Calculated properties

silver(111) on a beryllium sulfide (110) substrate was studied in r2SCAN+rVV10 (remark: this method failed a lab check: work of separation), where its work of separation (WoS) equals 0.502 J/m^2. potassium fluoride (100) on an AlGaAs2(001) [zincblende (100)] substrate was studied in r2SCAN+rVV10, where its work of separation (WoS) equals 0.422 J/m^2, its shortest nearest-neighbor distance across the interface equals 1.93 Å and its interface dipole equals -1.54 eV. the In0.375Ga0.625As0.8125Sb0.1875/GaAs1−xSbx (x = 0.4375) heterojunction, strained to InP (001) was studied in HSE06+SOC, where its band offset CBM(GaAs0.5625Sb0.4375) − CBM(In0.375Ga0.625As0.8125Sb0.1875) equals 0.334 eV, its band offset VBM(In0.375Ga0.625As0.8125Sb0.1875) − VBM(GaAs0.5625Sb0.4375) equals -0.149 eV, its computed energy gap of In0.375Ga0.625As0.8125Sb0.1875 equals 0.505 eV and its computed energy gap of GaAs0.5625Sb0.4375 equals 0.690 eV. Within HSE06+SOC, the InxGa1−xAs (x = 0.75)/InxAl1−xAs (x = 0.3125) heterojunction, strained to In0.25Al0.75As (001) is found to have a band offset CBM(In0.3125Al0.6875As) − CBM(In0.75Ga0.25As) of 0.954 eV, a band offset VBM(In0.75Ga0.25As) − VBM(In0.3125Al0.6875As) of 0.475 eV, a computed energy gap of In0.75Ga0.25As of 0.468 eV and a computed energy gap of In0.3125Al0.6875As of 1.90 eV. Within r2SCAN+rVV10, cadmium fluoride (110) on a lanthanum hafnate (110) substrate is found to have a work of separation (WoS) of 1.27 J/m^2, a shortest nearest-neighbor distance across the interface of 2.18 Å and an interface dipole of 0.687 eV. Within HSE06+SOC, the In0.5Al0.0625Ga0.4375As/Al0.625Ga0.375As0.4375Sb0.5625 heterojunction, strained to Al0.625Ga0.375As0.4375Sb0.5625 (001) is found to have a band offset CBM(Al0.625Ga0.375As0.4375Sb0.5625) − CBM(In0.5Al0.0625Ga0.4375As) of 1.01 eV, a band offset VBM(In0.5Al0.0625Ga0.4375As) − VBM(Al0.625Ga0.375As0.4375Sb0.5625) of -0.169 eV, a computed energy gap of In0.5Al0.0625Ga0.4375As of 0.651 eV and a computed energy gap of Al0.625Ga0.375As0.4375Sb0.5625 of 1.49 eV. the barium oxide (100)/platinum dioxide (110) interface was studied in r2SCAN+rVV10 with HSE06 band edges, where its band offset VBM(BaO) − VBM(PtO2) equals 0.0586 eV and its band offset CBM(BaO) − CBM(PtO2) equals 1.17 eV. Within a dielectric-dependent hybrid+SOC, the potassium tantalate/sodium antimonate heterojunction, strained to SrTiO3 (001) is found to have a band offset VBM(KTaO3) − VBM(NaSbO3) of 0.514 eV, a computed energy gap of KTaO3 of 3.85 eV and a computed energy gap of NaSbO3 of 3.31 eV. Within r2SCAN+rVV10, gold(100) on a zinc gallate (110) substrate, lattice match 4 is found to have a shortest nearest-neighbor distance across the interface of 2.34 Å and an interface dipole of -0.0678 eV. Fm-3m Co2MnSi(110) on Fm-3m CaS(100) was studied in r2SCAN+rVV10, where its shortest nearest-neighbor distance across the interface equals 2.40 Å and its interface dipole equals 2.31 eV. Within r2SCAN+rVV10, rhodium(100) on a NbGa3(001) substrate is found to have a work of separation (WoS) of 5.38 J/m^2, a shortest nearest-neighbor distance across the interface of 2.58 Å and a contact potential difference of 0.737 eV. magnesium bromide (0001) on a magnesium antimonide (0001) substrate was studied in r2SCAN+rVV10, where its work of separation (WoS) equals 0.201 J/m^2, its shortest nearest-neighbor distance across the interface equals 2.84 Å and its interface dipole equals -0.250 eV.